Computed values

When a (101) surface slab of PtV8 (about 11 Å thick ({310} on the underlying cubic axes)) is calculated with HSE06 hybrid DFT, the computed band gap is 0.0 eV. We ran HSE06 hybrid DFT on the Sn_Ta defect (site 2 of 2) in 6R-TaS2 (1 in 8) (remark: doubtful: it includes the strain energy of another functional's geometry) and found that its substitution energy is 4.4 eV. When the Cd_Y defect in orthorhombic CuYSrS3 (Cmcm) (1 in 6) is calculated with vdW-DF3-opt1 (remark: doubtful: it includes the strain energy of another functional's geometry), the substitution energy is 5.4 eV. When Ga2AlB2P5 (Cm) is calculated with r2SCAN+D4, the hole mass (harmonic mean over directions) is 0.289 m_e.